Relaxed structures from a DFT study of these cases:
- H2 adsorbed on amorphous Ta2O5 with 4.7 OH per nm², carrying the product of O-H* + Ru(acac)2(CO)2 → O-Ru(acac)(CO)2* + Hacac
- the reaction Ru(acac)(CO)2* + H2 → RuH(CO)2* + Hacac on amorphous Ta2O5 with 4.7 OH per nm², carrying the product of O-H* + Ru(acac)2(CO)2 → O-Ru(acac)(CO)2* + Hacac

They can include metastable forms and reference structures, such as a clean host or a free molecule. Learned potentials proposed many of the starting structures, and made any amorphous part.

A slab (C7H20O70RuTa24), relaxed in r2SCAN+rVV10 with the first 49 atoms held:
122
Lattice="11.1278 0 0 -0.443 11.4116 0 0 0 30" pbc="T T F"
H 3.724 9.519 6
H 2.882 7.387 6.176
O 2.842 9.295 6.318
O 2.924 6.495 6.567
H 0.595 9.244 6.573
H 1.854 0.684 7.546
O 0.745 9.534 7.479
H 6.773 5.905 7.679
O 9.882 7.999 7.74
O 7.698 6.181 7.752
O 4.599 10.291 7.785
O 2.536 0.328 8.125
O 4.84 5.154 8.054
Ta 2.679 9.712 8.248
Ta 3.183 6.081 8.387
O 7.596 0.341 8.471
O 9.711 10.951 8.577
H 5.228 4.593 8.747
O 1.61 5.16 8.701
O 10.525 2.332 8.774
O 10.202 5.142 8.752
Ta 9.133 6.652 8.841
O 3.209 7.957 8.753
Ta 5.841 0.005 9.033
O 1.934 2.64 8.963
Ta 10.502 9.309 9.037
O 4.866 1.625 9.154
Ta 9.224 1.087 9.33
Ta 0.371 3.85 9.551
O 7.918 2.576 9.663
O 1.227 9.525 9.707
Ta 3.028 1.444 9.814
O 8.508 8.423 9.819
O 3.427 10.754 9.916
O -0.254 7.551 10.129
O 3.652 5.793 10.381
O 8.093 5.995 10.474
O 5.946 4.169 10.618
O 5.814 10.594 10.649
Ta 7.89 4.029 10.814
O 9.86 3.814 10.904
O 9.649 0.663 11.041
O 5.704 8.032 10.97
O 10.435 9.963 11.014
O 1.763 1.004 11.234
O 3.557 2.826 11.165
O 1.224 3.877 11.188
Ta 7.494 7.897 11.373
O 2.809 8.551 11.393
Ta 0.808 8.43 11.541
Ta 4.328 4.609 11.551
Ta 4.377 9.519 11.606
Ta -0.199 11.404 12.22
O 1.201 6.76 12.392
O 7.676 9.398 12.481
O 3.786 11.219 12.508
O -0.035 2.03 12.567
O 8.015 3.506 12.584
Ta 1.959 2.717 12.724
O 10.166 8.09 12.686
O 0.964 9.967 12.749
O 2.917 4.608 12.946
O 5.387 5.474 12.898
Ta 10.046 3.588 12.969
O 9.965 5.43 12.985
O 7.686 6.827 13.013
O 4.831 9.001 13.33
O 3.585 2.313 13.688
O 9.678 11.172 13.69
O 1.659 0.878 13.762
O 0.793 3.926 13.842
Ta 1.752 5.851 14
O 7.115 0.033 14.142
Ta 3.528 0.401 14.09
Ta 9.646 7.008 14.06
Ta 8.125 10.285 14.128
O 3.064 7.162 14.187
Ta 6.488 5.937 14.341
O 9.396 3.191 14.75
O 0.143 6.685 14.9
O 8.685 8.534 14.98
O 2.904 10.071 14.962
Ta 3.997 8.547 15.123
O 8.345 5.699 15.171
O 5.616 7.215 15.249
O 6.308 4.286 15.313
O 4.874 0.774 15.465
O 2.317 5.313 15.823
Ta 8.042 3.768 15.909
Ta 6.597 0.318 16.085
O 5.415 9.682 16.083
O 7.92 10.665 16.094
O 7.406 2.029 16.31
H 1.835 4.649 16.321
H 6.091 9.091 16.479
O 0.551 10.618 16.468
C 10.703 10.042 16.588
H 2.913 6.903 16.698
O 3.279 7.811 16.738
H 10.592 1.719 16.84
Ru 9.091 9.166 16.961
H 10.196 1.524 17.439
O 7.306 8.227 17.436
O 8.582 4.293 17.637
C 9.983 7.692 17.607
H 9.178 5.018 17.855
O 6.352 0.122 17.976
O 10.454 6.726 18.023
H 4.91 7.376 18.194
H 6.125 6.132 18.414
H 5.541 10.779 18.44
C 6.86 8.103 18.638
O 9.058 10.144 18.739
C 5.776 7.092 18.802
C 7.283 8.874 19.719
C 8.237 9.903 19.68
H 5.472 6.982 19.841
H 8.244 0.367 20.53
H 6.768 8.724 20.658
C 8.327 10.866 20.824
H 9.367 11.13 21.012
H 7.863 10.473 21.726

A slab (C7H20O70RuTa24), relaxed in r2SCAN+rVV10 with the first 49 atoms held:
122
Lattice="11.1278 0 0 -0.443 11.4116 0 0 0 30" pbc="T T F"
H 3.724 9.519 6
H 2.882 7.387 6.176
O 2.842 9.295 6.318
O 2.924 6.495 6.567
H 0.595 9.244 6.573
H 1.854 0.684 7.546
O 0.745 9.534 7.479
H 6.773 5.905 7.679
O 9.882 7.999 7.74
O 7.698 6.181 7.752
O 4.599 10.291 7.785
O 2.536 0.328 8.125
O 4.84 5.154 8.054
Ta 2.679 9.712 8.248
Ta 3.183 6.081 8.387
O 7.596 0.341 8.471
O 9.711 10.951 8.577
H 5.228 4.593 8.747
O 1.61 5.16 8.701
O 10.525 2.332 8.774
O 10.202 5.142 8.752
Ta 9.133 6.652 8.841
O 3.209 7.957 8.753
Ta 5.841 0.005 9.033
O 1.934 2.64 8.963
Ta 10.502 9.309 9.037
O 4.866 1.625 9.154
Ta 9.224 1.087 9.33
Ta 0.371 3.85 9.551
O 7.918 2.576 9.663
O 1.227 9.525 9.707
Ta 3.028 1.444 9.814
O 8.508 8.423 9.819
O 3.427 10.754 9.916
O -0.254 7.551 10.129
O 3.652 5.793 10.381
O 8.093 5.995 10.474
O 5.946 4.169 10.618
O 5.814 10.594 10.649
Ta 7.89 4.029 10.814
O 9.86 3.814 10.904
O 9.649 0.663 11.041
O 5.704 8.032 10.97
O 10.435 9.963 11.014
O 1.763 1.004 11.234
O 3.557 2.826 11.165
O 1.224 3.877 11.188
Ta 7.494 7.897 11.373
O 2.809 8.551 11.393
Ta 4.328 4.61 11.549
Ta 0.808 8.429 11.541
Ta 4.377 9.518 11.609
Ta -0.2 11.405 12.218
O 1.204 6.759 12.393
O 7.679 9.397 12.482
O 3.774 11.215 12.51
O -0.035 2.031 12.559
O 8.011 3.506 12.586
Ta 1.958 2.716 12.722
O 10.168 8.083 12.682
O 0.962 9.966 12.749
O 5.379 5.503 12.883
Ta 10.044 3.583 12.975
O 2.923 4.602 12.952
O 9.955 5.424 12.993
O 7.687 6.832 13.015
O 4.827 9.006 13.337
O 3.58 2.303 13.69
O 9.674 11.18 13.687
O 1.648 0.876 13.759
O 0.792 3.927 13.837
Ta 1.756 5.848 14
O 7.104 0.018 14.134
Ta 3.511 0.392 14.091
Ta 9.649 7.009 14.061
Ta 8.129 10.283 14.129
O 3.073 7.155 14.185
Ta 6.476 5.95 14.331
O 9.403 3.167 14.752
O 0.147 6.685 14.892
O 8.709 8.543 14.976
O 2.887 10.064 14.972
Ta 3.988 8.544 15.13
O 8.328 5.692 15.171
O 6.28 4.282 15.272
O 5.614 7.224 15.254
O 4.86 0.761 15.468
O 2.293 5.328 15.835
Ta 8.017 3.773 15.865
Ta 6.587 0.308 16.069
O 5.406 9.679 16.107
O 7.908 10.659 16.092
O 7.402 2.024 16.267
H 1.737 4.751 16.365
H 6.096 9.09 16.475
O 0.487 10.819 16.472
C 10.685 10.165 16.585
H 2.89 6.902 16.697
O 3.273 7.803 16.74
Ru 9.137 9.186 16.949
O 7.387 8.179 17.392
O 8.504 4.271 17.626
C 10.181 7.79 17.582
O 6.387 0.151 17.978
O 10.827 6.942 18.002
H 5.017 7.235 18.091
H 8.638 3.612 18.316
H 6.257 6.005 18.275
H 5.591 10.802 18.446
C 6.953 7.975 18.583
H 8.655 1.545 18.688
C 5.882 6.941 18.695
O 9.087 10.079 18.778
H 9.286 1.775 19.013
H 5.57 6.784 19.725
C 7.383 8.677 19.709
C 8.315 9.725 19.725
H 6.892 8.449 20.646
H 8.243 0.039 20.833
C 8.433 10.569 20.96
H 9.46 10.91 21.084
H 8.1 10.034 21.847

A slab (C7H18O70RuTa24), relaxed in r2SCAN+rVV10 with the first 49 atoms held:
120
Lattice="11.1278 0 0 -0.443 11.4116 0 0 0 30" pbc="T T F"
H 3.724 9.519 6
H 2.882 7.387 6.176
O 2.842 9.295 6.318
O 2.924 6.495 6.567
H 0.595 9.244 6.573
H 1.854 0.684 7.546
O 0.745 9.534 7.479
H 6.773 5.905 7.679
O 9.882 7.999 7.74
O 7.698 6.181 7.752
O 4.599 10.291 7.785
O 2.536 0.328 8.125
O 4.84 5.154 8.054
Ta 2.679 9.712 8.248
Ta 3.183 6.081 8.387
O 7.596 0.341 8.471
O 9.711 10.951 8.577
H 5.228 4.593 8.747
O 1.61 5.16 8.701
O 10.525 2.332 8.774
O 10.202 5.142 8.752
Ta 9.133 6.652 8.841
O 3.209 7.957 8.753
Ta 5.841 0.005 9.033
O 1.934 2.64 8.963
Ta 10.502 9.309 9.037
O 4.866 1.625 9.154
Ta 9.224 1.087 9.33
Ta 0.371 3.85 9.551
O 7.918 2.576 9.663
O 1.227 9.525 9.707
Ta 3.028 1.444 9.814
O 8.508 8.423 9.819
O 3.427 10.754 9.916
O -0.254 7.551 10.129
O 3.652 5.793 10.381
O 8.093 5.995 10.474
O 5.946 4.169 10.618
O 5.814 10.594 10.649
Ta 7.89 4.029 10.814
O 9.86 3.814 10.904
O 9.649 0.663 11.041
O 5.704 8.032 10.97
O 10.435 9.963 11.014
O 1.763 1.004 11.234
O 3.557 2.826 11.165
O 1.224 3.877 11.188
Ta 7.494 7.897 11.373
O 2.809 8.551 11.393
Ta 4.328 4.61 11.549
Ta 0.808 8.43 11.541
Ta 4.377 9.519 11.608
Ta -0.2 11.406 12.22
O 1.203 6.759 12.394
O 7.681 9.397 12.48
O 3.777 11.216 12.507
O -0.035 2.032 12.56
O 8.012 3.507 12.586
Ta 1.958 2.716 12.722
O 10.171 8.086 12.688
O 0.964 9.967 12.748
O 5.381 5.5 12.885
Ta 10.044 3.585 12.974
O 2.923 4.603 12.951
O 9.955 5.427 12.994
O 7.687 6.832 13.016
O 4.829 9.006 13.334
O 3.58 2.305 13.689
O 9.675 11.177 13.689
O 1.65 0.877 13.757
O 0.792 3.928 13.838
Ta 1.756 5.849 14
O 7.106 0.022 14.132
Ta 3.514 0.393 14.088
Ta 9.65 7.011 14.065
Ta 8.126 10.283 14.128
O 3.072 7.158 14.182
Ta 6.478 5.948 14.332
O 9.403 3.17 14.752
O 0.148 6.681 14.896
O 8.702 8.54 14.979
O 2.888 10.067 14.969
Ta 3.989 8.546 15.126
O 8.33 5.693 15.174
O 6.287 4.279 15.274
O 5.613 7.221 15.253
O 4.863 0.765 15.461
O 2.308 5.326 15.832
Ta 8.022 3.774 15.871
Ta 6.588 0.312 16.071
O 5.405 9.681 16.1
O 7.903 10.66 16.091
O 7.405 2.028 16.273
H 1.764 4.734 16.358
H 6.093 9.091 16.473
O 0.487 10.781 16.48
C 10.675 10.142 16.591
H 2.896 6.9 16.691
O 3.272 7.805 16.736
Ru 9.115 9.186 16.958
O 7.356 8.192 17.408
O 8.525 4.275 17.63
C 10.135 7.782 17.616
O 6.362 0.152 17.974
O 10.754 6.921 18.048
H 4.964 7.294 18.121
H 6.193 6.061 18.33
H 8.631 3.655 18.356
H 5.56 10.804 18.438
C 6.9 8.036 18.598
C 5.826 7.008 18.732
O 9.047 10.131 18.756
C 7.303 8.789 19.702
C 8.238 9.835 19.692
H 5.512 6.875 19.765
H 8.178 0.24 20.637
H 6.786 8.608 20.634
C 8.315 10.755 20.874
H 9.346 11.06 21.046
H 7.897 10.302 21.77

A slab (C7H18O70RuTa24), relaxed in r2SCAN+rVV10 with the first 49 atoms held:
120
Lattice="11.1278 0 0 -0.443 11.4116 0 0 0 30" pbc="T T F"
H 3.724 9.519 6
H 2.882 7.387 6.176
O 2.842 9.295 6.318
O 2.924 6.495 6.567
H 0.595 9.244 6.573
H 1.854 0.684 7.546
O 0.745 9.534 7.479
H 6.773 5.905 7.679
O 9.882 7.999 7.74
O 7.698 6.181 7.752
O 4.599 10.291 7.785
O 2.536 0.328 8.125
O 4.84 5.154 8.054
Ta 2.679 9.712 8.248
Ta 3.183 6.081 8.387
O 7.596 0.341 8.471
O 9.711 10.951 8.577
H 5.228 4.593 8.747
O 1.61 5.16 8.701
O 10.525 2.332 8.774
O 10.202 5.142 8.752
Ta 9.133 6.652 8.841
O 3.209 7.957 8.753
Ta 5.841 0.005 9.033
O 1.934 2.64 8.963
Ta 10.502 9.309 9.037
O 4.866 1.625 9.154
Ta 9.224 1.087 9.33
Ta 0.371 3.85 9.551
O 7.918 2.576 9.663
O 1.227 9.525 9.707
Ta 3.028 1.444 9.814
O 8.508 8.423 9.819
O 3.427 10.754 9.916
O -0.254 7.551 10.129
O 3.652 5.793 10.381
O 8.093 5.995 10.474
O 5.946 4.169 10.618
O 5.814 10.594 10.649
Ta 7.89 4.029 10.814
O 9.86 3.814 10.904
O 9.649 0.663 11.041
O 5.704 8.032 10.97
O 10.435 9.963 11.014
O 1.763 1.004 11.234
O 3.557 2.826 11.165
O 1.224 3.877 11.188
Ta 7.494 7.897 11.373
O 2.809 8.551 11.393
Ta 0.807 8.429 11.541
Ta 4.328 4.608 11.55
Ta 4.376 9.519 11.606
Ta -0.199 11.404 12.22
O 1.201 6.759 12.39
O 7.675 9.398 12.482
O 3.783 11.219 12.508
O -0.035 2.03 12.565
O 8.015 3.506 12.584
Ta 1.958 2.717 12.723
O 10.165 8.088 12.682
O 0.963 9.966 12.75
O 2.917 4.608 12.945
O 5.387 5.472 12.899
Ta 10.045 3.587 12.97
O 9.963 5.429 12.986
O 7.685 6.829 13.014
O 4.828 9.004 13.332
O 3.583 2.314 13.69
O 9.676 11.173 13.688
O 1.658 0.877 13.758
O 0.792 3.926 13.841
Ta 1.751 5.851 13.999
O 7.115 0.037 14.141
Ta 3.526 0.401 14.091
Ta 9.645 7.009 14.06
Ta 8.123 10.287 14.127
O 3.058 7.167 14.187
Ta 6.486 5.937 14.342
O 9.397 3.186 14.751
O 0.143 6.684 14.898
O 8.693 8.54 14.979
O 2.897 10.075 14.97
Ta 3.994 8.55 15.124
O 8.345 5.699 15.172
O 5.612 7.215 15.246
O 6.308 4.287 15.317
O 4.875 0.775 15.463
O 2.321 5.312 15.82
Ta 8.046 3.769 15.908
Ta 6.597 0.321 16.086
O 5.415 9.683 16.082
O 7.916 10.666 16.095
O 7.413 2.029 16.317
H 1.849 4.636 16.313
H 6.092 9.092 16.473
O 0.507 10.705 16.482
C 10.682 10.088 16.598
H 2.915 6.904 16.7
O 3.281 7.811 16.74
Ru 9.09 9.172 16.962
O 7.315 8.21 17.421
O 8.613 4.285 17.63
C 9.997 7.706 17.607
H 9.196 5.023 17.843
O 6.338 0.121 17.976
O 10.473 6.741 18.021
H 4.927 7.323 18.167
H 6.158 6.091 18.371
H 5.495 10.784 18.422
C 6.867 8.069 18.619
O 9.035 10.14 18.746
C 5.796 7.041 18.771
C 7.274 8.837 19.708
C 8.213 9.881 19.68
H 5.494 6.914 19.808
H 8.162 0.322 20.546
H 6.756 8.673 20.643
C 8.279 10.838 20.83
H 9.31 11.136 21.013
H 7.835 10.422 21.732

A slab (C2H12O68RuTa24), relaxed in r2SCAN+rVV10 with the first 49 atoms held:
107
Lattice="11.1278 0 0 -0.443 11.4116 0 0 0 30" pbc="T T F"
H 3.724 9.519 6
H 2.882 7.387 6.176
O 2.842 9.295 6.318
O 2.924 6.495 6.567
H 0.595 9.244 6.573
H 1.854 0.684 7.546
O 0.745 9.534 7.479
H 6.773 5.905 7.679
O 9.882 7.999 7.74
O 7.698 6.181 7.752
O 4.599 10.291 7.785
O 2.536 0.328 8.125
O 4.84 5.154 8.054
Ta 2.679 9.712 8.248
Ta 3.183 6.081 8.387
O 7.596 0.341 8.471
O 9.711 10.951 8.577
H 5.228 4.593 8.747
O 1.61 5.16 8.701
O 10.525 2.332 8.774
O 10.202 5.142 8.752
Ta 9.133 6.652 8.841
O 3.209 7.957 8.753
Ta 5.841 0.005 9.033
O 1.934 2.64 8.963
Ta 10.502 9.309 9.037
O 4.866 1.625 9.154
Ta 9.224 1.087 9.33
Ta 0.371 3.85 9.551
O 7.918 2.576 9.663
O 1.227 9.525 9.707
Ta 3.028 1.444 9.814
O 8.508 8.423 9.819
O 3.427 10.754 9.916
O -0.254 7.551 10.129
O 3.652 5.793 10.381
O 8.093 5.995 10.474
O 5.946 4.169 10.618
O 5.814 10.594 10.649
Ta 7.89 4.029 10.814
O 9.86 3.814 10.904
O 9.649 0.663 11.041
O 5.704 8.032 10.97
O 10.435 9.963 11.014
O 1.763 1.004 11.234
O 3.557 2.826 11.165
O 1.224 3.877 11.188
Ta 7.494 7.897 11.373
O 2.809 8.551 11.393
Ta 0.809 8.431 11.542
Ta 4.329 4.613 11.551
Ta 4.377 9.516 11.611
Ta -0.204 11.407 12.218
O 1.206 6.768 12.407
O 7.674 9.4 12.481
O 3.765 11.212 12.501
O -0.04 2.032 12.557
O 8.012 3.507 12.586
Ta 1.955 2.716 12.719
O 10.163 8.095 12.684
O 0.968 9.972 12.743
O 5.373 5.518 12.888
Ta 10.044 3.586 12.976
O 2.924 4.598 12.953
O 9.959 5.43 12.979
O 7.687 6.832 13.01
O 4.824 9.014 13.342
O 3.571 2.29 13.685
O 9.673 11.172 13.689
O 1.632 0.874 13.762
O 0.792 3.93 13.833
Ta 1.76 5.844 14.01
O 7.131 0.035 14.133
Ta 3.492 0.377 14.08
Ta 9.657 7.004 14.054
Ta 8.13 10.273 14.124
O 3.097 7.138 14.189
Ta 6.475 5.966 14.335
O 9.413 3.196 14.757
O 0.148 6.679 14.897
O 8.723 8.538 14.988
O 2.866 10.059 14.983
Ta 3.98 8.54 15.141
O 8.327 5.708 15.166
O 6.28 4.301 15.275
O 5.661 7.269 15.273
O 4.848 0.763 15.443
O 2.29 5.309 15.834
Ta 8.016 3.785 15.871
Ta 6.567 0.328 16.059
O 5.363 9.716 16.129
O 7.861 10.597 16.105
O 7.41 2.03 16.222
H 1.731 4.749 16.379
H 6.029 9.146 16.542
H 2.941 6.879 16.74
O 3.299 7.79 16.741
Ru 8.698 8.969 17.057
H 7.497 8.074 17.448
O 8.508 4.254 17.626
C 9.697 7.546 17.699
O 6.355 0.22 17.955
O 10.339 6.692 18.113
H 8.493 3.706 18.415
H 5.487 10.97 18.503
C 8.602 9.624 18.772
O 8.52 10.03 19.842
